According to DFT (r2SCAN), GdVB4 [P6/mmm] (remark: the magnetic order is undecided) has a magnetic moment of 0.00 μB/atom.
According to DFT (r2SCAN), LiY [Fd-3m] has a magnetic moment of 0.00 μB/atom.
According to DFT (r2SCAN), BaMoAgP3 [C222_1] has a magnetic moment of 0.00 μB/atom.
At the DFT (r2SCAN) level, Sc2Mg3Co3 [P21/m] (remark: the magnetic order is undecided) shows a magnetic moment of 0.42 μB/atom.